Simulation summary

| Formula | Case | Functional | Remark | Valence band offset of silicon with amorphous HfSiO$_4$, as VBM of silicon minus VBM of the amorphous HfSiO$_4$ [eV] | Conduction band edge offset between Si and amorphous HfSiO$_4$ (positive when the Si edge is lower) [eV] |
|---|---|---|---|---|---|
| HfSiO$_4$ layer on a Si(001) substrate | interface 2, the lower (001) face of Si against HfSiO4 | HSE06 | one small model of the interface; this method missed its lab check | 3.34 | 1.44 |